DFT results

MgI2 on WTe2 by r2SCAN+rVV10 with HSE06 band edges (remark: this method failed a lab check: barrier for holes) → hole barrier from the lower sheet into the upper 2.07 eV
R-3m Ba₃As₂O₈(01-12)/Pnma CaZrO₃(001) heterostructure by r2SCAN+rVV10 with HSE06 band edges → valence offset (film less substrate) -0.618 eV, conduction offset (film less substrate) 0.0188 eV
Ti₂WSi₆ in C222 by r²SCAN → net magnetic moment 0.00 μB per atom
P6₃/mmc Sm(0001)/Im-3m Mo(110) interface by r2SCAN+rVV10 → work of separation 3.36 J/m², shortest distance across 2.81 Å, contact potential -1.31 eV